Calculated properties

r2SCAN+D4 run on ordered Ga0.4Al0.6As0.8Sb0.2 [Imm2, No. 44], neutral vacant aluminum site (Va_Al) (site 3 of 3), 30 atoms per supercell (remark: doubtful: the moment doesn't fit the electron count, so bands are partly filled on this k-mesh) finished: net spin magnetization integrated over the cell = 1.874 μ_B, maximum local spin moment = 0.239 μ_B
DFT-LDA run on ordered Sr0.5Ca0.5SnTe2 [P2/m, No. 10], neutral antisite tin on the tellurium sublattice (Sn_Te) (next to 2 Ca, 3 Sn and 1 Sr), 32 atoms per supercell (remark: doubtful: the moment doesn't fit the electron count, so bands are partly filled on this k-mesh) finished: net spin magnetization integrated over the cell = 0.819 μ_B, maximum local spin moment = 0.273 μ_B